Simulation summary

[transition-state theory on r2SCAN+rVV10] amorphous SiO2 surface bearing 4.1 OH groups per nm², reaction O-H* + MoCl5 → O-MoCl4* + HCl at a full inhibitor layer of pinacolborane (bound by HBpin + H* → BC6H12O2* + H2; 2.8 per nm²), 1.45 nm² cell, gas at 10 Pa (remark: not checked against measurements; one patch of a glass that a learned potential made; the reference layer relaxed to a lower form; the slab has a lower form; with estimated vibrations): log10 of the prefactor of the reaction from the adsorbed state in s⁻¹ (400 °C) = 12.2, log10 of the rate constant of the reaction from the adsorbed state in s⁻¹ (400 °C) = -3.9